[r2SCAN meta-GGA] ScAu4Zn2Al (space group R-3m, No. 166), Al_{Sc}[0], supercell of 32 atoms: mean outward shift of the defect site's first shell of neighbours = -0.012 Å, largest shift of a host atom = 0.176 Å
[r2SCAN meta-GGA] ordered In0.5Ga0.5As0.5Sb0.5 (space group Pmm2, No. 25), In_{Ga}[0] (site 3 of 3), supercell of 24 atoms: mean outward shift of the defect site's first shell of neighbours = 0.129 Å, largest shift of a host atom = 0.131 Å
[r2SCAN meta-GGA] K2LaRuO6 (space group Fm-3m, No. 225), V_{K}[0], supercell of 30 atoms: mean outward shift of the defect site's first shell of neighbours = 0.049 Å, largest shift of a host atom = 0.082 Å
[r2SCAN meta-GGA] CaLaNi4In2 (space group Pmm2, No. 25), Ni_{Ca}[0], supercell of 32 atoms: mean outward shift of the defect site's first shell of neighbours = -0.127 Å, largest shift of a host atom = 0.345 Å
[r2SCAN meta-GGA] Y6Ga2Al (space group P-62m, No. 189), Al_{Y}[0] (11-fold site), supercell of 27 atoms: mean outward shift of the defect site's first shell of neighbours = 0.010 Å, largest shift of a host atom = 0.868 Å
[r2SCAN meta-GGA] AgZn2GaO4 (space group I-42m, No. 121), V_{Zn}[0], supercell of 32 atoms: mean outward shift of the defect site's first shell of neighbours = 0.137 Å, largest shift of a host atom = 0.487 Å
[r2SCAN meta-GGA] FeRh4Co (space group Pmmm, No. 47), Co_{Fe}[0], supercell of 48 atoms: mean outward shift of the defect site's first shell of neighbours = -0.001 Å, largest shift of a host atom = 0.012 Å
[rVV10] VMo2TaS8 (space group P-6m2, No. 187), Ta_{Mo}[0], supercell of 36 atoms: mean outward shift of the defect site's first shell of neighbours = 0.029 Å, largest shift of a host atom = 0.031 Å